First-principles data

amorphous InGaZnO4 of low density (5.53 g/cm³), In atom (bonded to 5 O; 3.77 Å from the defect) at an O vacancy (charge +2; the missing O was bonded to 2 In, 1 Ga and 1 Zn; nearest metals Zn at 2.2 Å, In at 2.5 Å, In at 2.6 Å, Ga at 3.0 Å and Ga at 3.3 Å) by r2SCAN meta-GGA (remark: such values missed their lab check, which had only other elements; a learned potential made the glass; includes a lasting rearrangement of the glass) → C_Q(¹¹⁵In) 318 MHz, EFG tensor asymmetry 0.71